Simulation summary

gallium monoarsenide, (110)-oriented slab, with a thickness of about 8 Å | DFT-PBE | ionization energy: 4.9 eV